First-principles data

formula  symmetry  system  theory  result
Tl3ScIn2Se6  C2/m  -  r²SCAN+rVV10  calculated band gap 0.06 eV
FeGa5  I4/mcm  (100) face  r²SCAN  surface formation energy 0.94 J/m²